r²SCAN+rVV10 run on 8-formula-unit perovskite SrHfO₃ cell containing 2 K substituted for Sr and 1 vacant O site, Pm-symmetry configuration, lowest in energy of those found, stress σ = 0 (remark: not checked against measurements) finished: effective coordination number of K = 10.8, largest displacement of K from its ideal site = 0.10 Å, mean bond length of Hf = 2.061 Å, shortest bond of Hf = 1.953 Å, effective coordination number of Hf = 5.7, largest displacement of Hf from its ideal site = 0.12 Å